First-principles data

ThTe3 (thorium tritelluride) [P21/m] / HSE06 / calculated least direct gap 1.11 eV / calculated band gap with spin-orbit coupling 0.78 eV / calculated least direct gap with spin-orbit coupling 0.91 eV
TaIrZn [Cmcm] / r²SCAN / shear modulus 80.9 GPa / Young's modulus 217 GPa / Poisson ratio 0.34 / density 15.5 g/cm³ / hydrostatic bulk modulus 225 GPa / universal anisotropy index 0.51